DFT (r2SCAN) gives Mn at the Cu position (MnCu) (site 3 of 3) in Pt2Cu5Zn (Pbam) (site fraction 1/20) a D(E) averaged from about 0.4 eV below to about 0.4 eV above EF of 0.235 states/eV per atom, a spin polarization near the Fermi level of -5.64 %, a net spin magnetization integrated over the cell of 4.55 Bohr magnetons and a largest atomic spin magnetic moment of 3.978 Bohr magnetons. DFT (PBEsol) predicts that In at the Pd position (InPd) (site 2 of 4) in NbPd9Al2 (P4/mmm) (site fraction 1/36) has a substitution energy E_sub of -0.50 eV. OFR2 predicts that Zr at the Sc position (ZrSc) (site 2 of 4) in YSc4InN6 (Pm) (site fraction 1/16) has a substitution energy E_sub of 0.08 eV. DFT (r2SCAN) predicts that a (0 0 1)-oriented surface of Ca2CdO3 (Immm) (t_film = 10.0 Å) has a CBM depth below vacuum of 1.61 eV. DFT (r2SCAN) predicts that a (0 0 1)-oriented surface of Ti5MnPt6 (Immm) (t_film = 17.6 Å) (remark: doubtful) has a γ_surf of 2.23 J/m². HSEsol gives Ti6NbMoC4 (R3m) a D(E) averaged from about 0.4 eV below to about 0.4 eV above EF of 0.498 states/eV per atom. SevenNet-0 (machine-learned potential) predicts that As at the S position (AsS) (site 3 of 3) in La3AgSnS7 (P6_3) (site fraction 1/28) has a substitution energy E_sub of 2.00 eV. DFT (r2SCAN) gives SrRhGa (P4/nmm) a D(E) averaged from about 0.2 eV below to about 0.2 eV above EF of 0.241 states/eV per atom. hybrid DFT (HSE06) gives Ge7S2Te5 (Cm) a calculated largest spacing between adjacent energy levels near the Fermi level of 0.776 eV and a calculated highest occupied to lowest unoccupied eigenvalue gap of 0.776 eV. BEEF-vdW predicts that Ag at the Pd position (AgPd) (site 2 of 5) in Pd12AuBi3 (P4/mmm) (site fraction 1/24) has a D(E) averaged from about 0.4 eV below to about 0.4 eV above EF of 0.588 states/eV per atom. DFT (r2SCAN) gives a sheet of MnSnSe4 (P2/m) (2 layers) a D(E) averaged from about 0.2 eV below to about 0.2 eV above EF of 0.159 states/eV per atom, a spin polarization near the Fermi level of 35.79 % and a largest atomic spin magnetic moment of 3.401 Bohr magnetons. DFT-LDA gives a (1 0 0)-oriented surface of In3Ga2P5 (I-4m2) (t_film = 6.0 Å) an IP of 5.35 eV. r²SCAN0 gives Mg substituting for Sn in rock-salt SnTe (Fm-3m) (1 in 16) a calculated largest spacing between adjacent energy levels near the Fermi level of 0.869 eV and a calculated highest occupied to lowest unoccupied eigenvalue gap of 0.869 eV. In the lab, undoped SnTe (NaCl type, Fm-3m) shows a band gap of 0.18 eV (at L). DFT (r2SCAN) predicts that In at the Mo position (InMo) in TiMoSi3C5 (P3m1) (site fraction 1/4) (remark: doubtful: the average over energy may be far from the value at the Fermi level itself, and can even change the other way) has a D(E) averaged from about 0.4 eV below to about 0.4 eV above EF of 0.233 states/eV per atom. MACE-MPA-0 (machine-learned potential) gives Mn3Si4 (I4/mmm) a wavenumber of the lowest-lying optical phonon at the Brillouin zone centre (negative if imaginary) of 73.51 1/cm. rev-vdW-DF2 predicts that Ga8P3As4Sb (Pm) has a calculated highest occupied to lowest unoccupied eigenvalue gap of 0.148 eV.